- HfZrO4 in Pmmn, neutral O vacancy (site 3 of 4), 48-atom cell: PBEsol largest shift of a host atom 0.157 Å
- orthorhombic ordered Si0.5Ge0.5 in No. 51: PBEsol lattice constant a 3.926 Å, lattice constant b 3.935 Å, lattice constant c 5.551 Å, density 3.901 g/cm³, mean distance to the nearest neighbour 2.388 Å, shortest distance between two atoms other than H 2.369 Å
- half-Heusler ScAuSn in F-43m: PET-OMat-S (machine-learned potential) shear modulus (Hill average) 39.69 GPa, Young's modulus (Hill average) 103.3 GPa, elastic constant C11 121.0 GPa, elastic constant C12 69.55 GPa, elastic constant C44 53.12 GPa, Poisson's ratio (Hill average) 0.301
- (1 0 0)-oriented tetragonal Pb3STe2 surface in No. 139, 11.1 Å thick: PBEsol ionization potential 4.5 eV
- CrCl3, free-standing 2D crystal: PBEsol largest spin moment on one atom 2.631 μB
- trigonal ordered MoS1.25Te0.75 in No. 156, neutral vacant Te site (site 1 of 3), relative to the pure elements, supercell of 36 atoms: r2SCAN+D3(BJ) formation energy 1.9 eV
- Rb2SiF6 in Fm-3m: r²SCAN lattice constant a 8.386 Å, density 3.526 g/cm³, mean distance to the nearest neighbour 1.989 Å, shortest distance between two atoms 1.702 Å [experimental value: a = 8.47 Å (J1_1 (K2PtCl6 type), diffraction), density = 3.3383 g/cm³ (293 K)]
- monoclinic RhNi2Al3 in No. 12: MACE-MPA-0 (machine-learned potential) shear modulus (Hill average) 67.93 GPa, Young's modulus (Hill average) 180.7 GPa
- TiVO3 in R-3: PBE largest spin moment on one atom 1.890 μB
- gamma-InSe: PBE+D4 computed smallest direct gap 0.269 eV [experimental value: smallest direct gap = 1.35 eV (rhombohedral)]
- (1 1 1)-oriented cubic HfRh3 surface in No. 221, 4.5 Å thick: PBEsol surface energy 2.4 J/m²
- GeC3 in P-4m2: PBEsol elastic constant C44 267.0 GPa